With SevenNet-l3i5 (machine-learned potential), we obtain for Hf3RhCo2 (Cmmm) a ΔEf of -0.57 eV per atom.
With HSEsol, we obtain for Zn_Co^{0} (next to 6 Co, 5 Si and 2 Zn) in Co4ZnSi3 (R3) (32-atom supercell) a DOS within ~0.4 eV of EF of 0.122 states/eV per atom, a DOS spin polarization near EF of 14.16 %, a total spin moment ms of the cell of 7.009 Bohr magnetons and a maximum site-projected spin moment of 1.003 Bohr magnetons.
With GGA-PBEsol, we obtain for Cr_Ga in 3R-silver gallium oxide (25% Cr substitution) (remark: doubtful: two programs disagree under PBEsol) a maximum site-projected spin moment of 2.354 Bohr magnetons.
Calculations on Ru2AlSi (P4/mmm) with PET-OMAD-S (machine-learned potential) yield a ΔEf of -0.75 eV per atom.
Calculations on a neutral Te vacancy in a sheet of WMoSe2Te2 (36-atom cell) with HISS yield a theoretical widest DOS gap near the Fermi level EF of 1.574 eV and a theoretical E_gap (HOMO-LUMO) of 1.574 eV.
With GGA-PBEsol, we obtain for the (11-20) surface of KCrS2 (P-3m1) (7.2 Å film) a net spin moment of 0.75 μB per atom.
Calculations on Ir_Al^{0} in Zr3IrCoNiAl3 (P3) (27-atom supercell) with r²SCAN+SOC yield a DOS within ~0.4 eV of EF of 0.604 states/eV per atom.
Calculations on V_Br^{0} in La5Sn3Br (P63/mcm) (36-atom supercell) with optPBE-vdW yield a DOS within ~0.4 eV of EF of 0.923 states/eV per atom.